## Hf$_2$CS$_2$ (I4/mmm)
LDA results
remark: doubtful
average DOS within approximately ±0.2 eV of the Fermi level: 0.088 states/eV per atom

## Ni$_3$Zn$_3$GaSb (Amm2), under biaxial strain of -2.4% in the (001) plane
LAK results
average DOS within approximately ±0.2 eV of the Fermi level: 0.400 states/eV per atom

## LaRhGe$_3$ (I4mm), under biaxial strain of +3% in the (110) plane
GGA-PBEsol results
average DOS within approximately ±0.2 eV of the Fermi level: 0.311 states/eV per atom
elastic strain energy: 19.17 meV/atom
mean biaxial stress (tension positive): 5.160 GPa

## BaSi2 (P-3m1), on the lattice of CaSi2
GGA-PBEsol results
average DOS within approximately ±0.2 eV of the Fermi level: 0.351 states/eV per atom